DFT results

Crystal  Space group  Method  Remark  TiO2–GeO2 mixing energy (I4/mmm endmembers as reference) [meV atom⁻¹]
TiGeO4  No. 71  DFT (PBE)  doubtful: it includes the strain energy of another functional's geometry  3.735